First-principles data

SevenNet-l3i5 (machine-learned potential) run on Ge2O (P-3m1) (remark: doubtful: it relaxed to a cell whose proportions differ from the given one's by over 8%) finished: volume = 14.4 Å3/atom
DFT (r2SCAN) run on V2MnOs2 (I4mm) finished: volume = 13.0 Å3/atom